Simulation summary

* Mg2W3O8 (space group Cm): r2SCAN shear modulus G 61 GPa, Young's modulus (Y) 162 GPa
* CuCoTiHf (space group F-43m): r2SCAN, quasi-harmonic to first order average linear CTE at 300 K (r2SCAN) 8.0 ×10⁻⁶ K⁻¹, mean αL (r²SCAN, 300–1000 K) 8.2 ×10⁻⁶ K⁻¹, r2SCAN Grüneisen parameter γ at 300 K 1.30, r2SCAN thermal pressure coefficient at 300 K 3.42 MPa/K
* Ti₂GdTlO₆ (space group Cmc2₁): r2SCAN, with HSE06's ε∞ ω_max(Γ) with LO–TO splitting 854 cm^-1
* FeLiF₄ (space group P2₁/c): r2SCAN+U E_f -2.8 eV per atom
* La₈N₇F₁₁ (space group C2/m): r2SCANh V/N 17 Å3/atom
* Ti₂BaO₅ (space group C2): r2SCAN magnetic moment per atom 0.0 μB/atom
* (111) B₄P₄H₁₆F₄ surface (space group P1): r2SCAN+rVV10 surface energy σ 0.2 J m-2
* WC-type HfS (space group P-6m2): r2SCAN theoretical density 10.22 g/cm^3, cohesive energy per atom 6.39 eV per atom, electronic density of states at the Fermi level N(EF) 0.056 per eV per atom
* ordered Ta₀.₇₅Nb₀.₂₅C (space group R-3m): r2SCAN, from the Fermi surface mean plasma energy ħω_p 7.50 eV
* CoBe₂Te₃ (space group Imm2): HSE06 calculated bandgap 2.0 eV
* (101) FeZnOF₃ surface (space group P2₁/m): r2SCAN+U surface energy σ 0.5 J m-2
* ordered IrSb₂.₅As₀.₅ (space group C2/m): r2SCAN V/N 24 Å3/atom